First-principles data

* RuIr$_{3}$S$_{8}$ (R$\bar{3}$): r2SCAN meta-GGA ρ$_{calc}$ 8.407 g/cm^3, mean nearest-neighbor separation 2.343 Å, lattice parameter a 8.039 Å, c-axis lattice parameter 9.890 Å, mean nearest-neighbour (NN) distance of iridium for a coordination number of 6 2.358 Å, mean nearest-neighbour (NN) distance of ruthenium for a coordination number of 6 2.342 Å
* CaNi$_{2}$Pd$_{2}$Ga$_{6}$ (Amm2): r2SCAN meta-GGA ρ$_{calc}$ 7.558 g/cm^3, mean nearest-neighbor separation 2.525 Å, lattice parameter a 3.906 Å, lattice parameter b 7.140 Å, c-axis lattice parameter 12.43 Å, mean nearest-neighbour (NN) distance of palladium for a coordination number of 8 2.629 Å
* V$_{3}$Mn$_{2}$ReCo$_{3}$Pt$_{3}$ (P$\bar{1}$): r2SCAN meta-GGA (remark: doubtful) ρ$_{calc}$ 12.49 g/cm^3, mean nearest-neighbor separation 2.624 Å, lattice parameter a 5.320 Å, lattice parameter b 5.324 Å, c-axis lattice parameter 6.540 Å, mean nearest-neighbour (NN) distance of manganese for a coordination number of 12 2.671 Å
* HgPbTe2 (P4/mmm): r2SCAN meta-GGA ρ$_{calc}$ 8.661 g/cm^3, mean nearest-neighbor separation 3.164 Å, mean nearest-neighbour (NN) distance of lead for a coordination number of 6 3.167 Å, mean nearest-neighbour (NN) distance of mercury for a coordination number of 6 3.167 Å
* Cu6BiSbSe8 (Amm2): r2SCAN meta-GGA ρ$_{calc}$ 6.024 g/cm^3, mean nearest-neighbor separation 2.425 Å, lattice parameter a 8.141 Å, lattice parameter b 8.054 Å, c-axis lattice parameter 11.30 Å, mean nearest-neighbour (NN) distance of antimony for a coordination number of 4 2.677 Å
* barium platinate (C2/m): r2SCAN meta-GGA ρ$_{calc}$ 8.184 g/cm^3, mean nearest-neighbor separation 2.178 Å, lattice parameter a 10.06 Å, lattice parameter b 5.667 Å, c-axis lattice parameter 5.562 Å, lattice parameter β (conventional cell) 103.1 °
* Al5N3As2 (C2): HSE06 hybrid DFT ρ$_{calc}$ 3.812 g/cm^3, mean nearest-neighbor separation 2.017 Å, lattice parameter a 10.68 Å, lattice parameter b 4.862 Å, c-axis lattice parameter 7.626 Å, lattice parameter β (conventional cell) 134.0 °
* BaLaVO$_{4}$ (Cmcm): r2SCAN meta-GGA ρ$_{calc}$ 6.507 g/cm^3, mean nearest-neighbor separation 2.164 Å, lattice parameter a 5.534 Å, lattice parameter b 12.98 Å, c-axis lattice parameter 5.559 Å, mean nearest-neighbour (NN) distance of barium for a coordination number of 9 2.747 Å